DFT results

gaseous TeMe(SMe), name: (methanethiolato)(methyl)tellurium by PBE0-D3(BJ)//ωB97X-D3(BJ) (remark: not checked against measurements) → vertical ionization energy 8.05 eV, adiabatic IE 7.54 eV, AEA 0.61 eV, VDE (anion) 1.54 eV